HfZrTi2N4 in Pmmm, neutral missing nitrogen atom (v_N) (next to 2 Hf and 4 Ti), 32-site supercell by DFT (PBEsol) → mean outward shift of the defect site's first shell of neighbours 0.110 Å, largest shift of a host atom 0.130 Å
2H-MoSe2 in P63/mmc, neutral Se vacancy, 24-atom cell by PBE+D3(BJ) → mean outward shift of the defect site's first shell of neighbours -0.046 Å, largest shift of a host atom 0.056 Å
HfZrC2 in Pmmn, neutral C vacancy (next to 2 Hf and 4 Zr), 32-atom cell by DFT-LDA → mean outward shift of the defect site's first shell of neighbours 0.073 Å, largest shift of a host atom 0.078 Å
MgCdZnO3 in P3m1, neutral cadmium on the zinc site (Cd_Zn), 24-site supercell by DFT (PBEsol) → mean outward shift of the defect site's first shell of neighbours 0.098 Å, largest shift of a host atom 0.110 Å
In5AlP6 in P3m1, neutral missing phosphorus atom (v_P) (site 1 of 6), 36-site supercell by DFT (PBE) → mean outward shift of the defect site's first shell of neighbours -0.270 Å, largest shift of a host atom 0.297 Å
Ba2ZrTiO6 in Fm-3m, neutral Ba vacancy, 30-atom cell by DFT (PBEsol) → mean outward shift of the defect site's first shell of neighbours 0.064 Å, largest shift of a host atom 0.088 Å
4H-Ge, neutral lattice vacancy (v_Ge) (site 1 of 2), 32-site supercell by DFT (PBE) → mean outward shift of the defect site's first shell of neighbours -0.223 Å, largest shift of a host atom 0.369 Å
CsCl-type IrAl, neutral aluminum on the iridium site (Al_Ir), 64-site supercell by DFT (r2SCAN) → mean outward shift of the defect site's first shell of neighbours 0.045 Å, largest shift of a host atom 0.052 Å
CoSbS in P213, neutral missing antimony atom (v_Sb), 24-site supercell by DFT (PBEsol) → mean outward shift of the defect site's first shell of neighbours 0.132 Å, largest shift of a host atom 0.158 Å
PtNi3Si4 in Pm, neutral Si-on-Ni antisite (site 3 of 3), 32-atom cell by DFT (PBEsol) → mean outward shift of the defect site's first shell of neighbours 0.045 Å, largest shift of a host atom 0.147 Å
ScGa3Al2N6 in P3m1, neutral missing aluminum atom (v_Al) (site 2 of 2), 36-site supercell by DFT-LDA → mean outward shift of the defect site's first shell of neighbours 0.275 Å, largest shift of a host atom 0.329 Å
LiMg2Pt in Fm-3m, neutral Mg vacancy, 32-atom cell by DFT (r2SCAN) → mean outward shift of the defect site's first shell of neighbours -0.445 Å, largest shift of a host atom 0.950 Å
WMoTe4 in P-6m2, neutral missing tellurium atom (v_Te) (next to 3 Mo), 24-site supercell by rev-vdW-DF2 → mean outward shift of the defect site's first shell of neighbours -0.082 Å, largest shift of a host atom 0.102 Å
orthorhombic PdSi, neutral missing silicon atom (v_Si), 32-site supercell by DFT (PBE) → mean outward shift of the defect site's first shell of neighbours 0.007 Å, largest shift of a host atom 0.101 Å
WMoGeSi3 in P4mm, neutral Si-on-W antisite, 24-atom cell by DFT-LDA → mean outward shift of the defect site's first shell of neighbours 0.024 Å, largest shift of a host atom 0.053 Å
GaAlSb2 in P-4m2, neutral missing aluminum atom (v_Al), 32-site supercell by DFT (PBEsol) → mean outward shift of the defect site's first shell of neighbours -0.349 Å, largest shift of a host atom 0.360 Å